Simulation summary

ZnMnGe$_{2}$O$_{6}$ (R3) by DFT-HSE06 => total magnetic moment per atom 0.0 μB per atom
SrFeIrO6 (P312) by DFT-r2SCAN => total magnetic moment per atom 0.0 μB per atom
ScCo2GeC (Cmcm) by DFT-r2SCAN => total magnetic moment per atom 0.0 μB per atom
ordered Mg$_{0.25}$Cd$_{0.75}$Te (P-43m) by r²SCAN+rVV10 => total magnetic moment per atom 0.0 μB per atom
GaTi$_{3}$N$_{4}$ (Pm-3m) by r²SCAN+rVV10 => total magnetic moment per atom 0.0 μB per atom
CdBeS$_{2}$ (Pna2$_{1}$) by DFT-r2SCAN => total magnetic moment per atom 0.0 μB per atom
Ba$_{6}$Mg$_{11}$F$_{34}$ (P-1) by DFT-r2SCAN => total magnetic moment per atom 0.0 μB per atom
Y$_{3}$Zn$_{4}$Si$_{4}$ (Immm) by DFT-r2SCAN => total magnetic moment per atom 0.0 μB per atom
TaFe$_{3}$Ni$_{12}$ (P4/mmm) by DFT-r2SCAN (remark: the magnetic order is undecided) => total magnetic moment per atom 0.0 μB per atom
Mn$_{2}$FeIr (F-43m) by DFT-r2SCAN => total magnetic moment per atom 0.7 μB per atom
BaMg$_{2}$O$_{3}$ (Cmc2$_{1}$) by DFT-HSE06 => total magnetic moment per atom 0.0 μB per atom
ZrNbTc2 (Fm-3m) by DFT-r2SCAN => total magnetic moment per atom 0.0 μB per atom